Simulation summary

Ba<sub>2</sub>FeNbO<sub>6</sub> (BFN) (P4/mmm, No. 123) by PBE => N(E) within ~0.2 eV of E<sub>F</sub> 0.253 states/eV per atom, DOS spin polarization near E<sub>F</sub> -45.04 %, largest local spin magnetic moment μ<sub>spin</sub> 3.318 μB
Ir2Co3Ni (C2/m), +2.4% uniaxial strain along [001], other dimensions held by PBEsol => magnetic moment 0.96 μB/atom
indium aluminum oxide InAlO<sub>3</sub> (R-3c, No. 167) by MACE-MPA-0+D3(BJ) (machine-learned potential) => VRH shear modulus G 56.23 GPa, E<sub>VRH</sub> 153.4 GPa, C11 304.0 GPa, C12 246.0 GPa, C13 89.63 GPa, C33 282.6 GPa
intermetallic CoAg<sub>2</sub>Cu<sub>2</sub> (R3m, No. 160) by PBEsol => E<sub>f</sub> 0.23 eV/atom